First-principles data

compound & symmetry & system & functional & remark & result \\
\hline
film of NaBr(110) on Bi$_2$O$_2$Se(103) & - & - & r2SCAN+rVV10 & - & work of separation 0.414 J/m²; shortest distance across 2.33 Å; interface dipole 0.218 eV \\
junction between In$_{0.25}$Al$_{0.125}$Ga$_{0.625}$N and AlN, coherently strained to (0001)-oriented Al$_{0.1875}$Ga$_{0.8125}$N & - & - & HSE06 + SOC & - & electron barrier from the first layer into the second 1.94 eV; theoretical first layer's gap 2.44 eV; theoretical second layer's gap 5.18 eV \\
Cu(001) on Nb2C(01−11) (anti-CdI2 structure) & - & - & r2SCAN+rVV10 & - & work of separation 3.36 J/m²; work of adhesion (at most twice the metal's surface energy) 3.36 J/m²; contact angle 48.6 degrees; spacing 1.99 Å \\
MgTi3N & Pm-3m & (211) surface & DFT-r2SCAN & - & surface energy 2.3 J/m2 \\
Co$_3$V & Pm$\bar{3}$m, No. 221 & - & DFT-r2SCAN & - & density 8.73 g/cm³; energy above competing phases 42 meV/atom; cohesive energy 4.75 eV/atom; states at Fermi level 0.66 per eV per atom \\
P63/mmc Ti(0001) on Fm-3m RbI(100), fit 3 & - & - & r2SCAN+rVV10 with HSE06 band edges & this method failed a lab check: a barrier's change between two metals on one substrate & electron barrier 0.674 eV; hole barrier 3.93 eV \\
Fm-3m LiF(100) on F-43m GaN(100) & - & - & r2SCAN+rVV10 with HSE06 band edges & - & valence offset (film less substrate) -5.32 eV; conduction offset (film less substrate) 3.52 eV \\
C$_4$Ta$_5$Ti$_3$ & Pmc2$_1$, No. 26 & - & DFT-r2SCAN & - & shear modulus 136 GPa; Young's modulus 342 GPa \\
film of Mo$_2$C(010) on TiO$_2$(101) (P4$_2$/mnm) & - & - & r2SCAN+rVV10 & this method failed a lab check: work of separation & work of separation 2.80 J/m² \\
Re$_4$Ta$_3$Zr & P4/mmm, No. 123 & - & DFT-r2SCAN & - & formation energy -0.4 eV/atom \\
Fm-3m NaBr(100) on Pmn21 AgCd2GaS4(100) & - & - & r2SCAN+rVV10 & - & work of separation 0.262 J/m²; shortest distance across 2.82 Å; interface dipole -1.06 eV \\
Si(110)/Bi$_4$Ge$_3$O$_{12}$(110) heterojunction & - & - & r2SCAN+rVV10 with HSE06 band edges & - & valence offset (film less substrate) 3.06 eV; conduction offset (film less substrate) -0.403 eV \\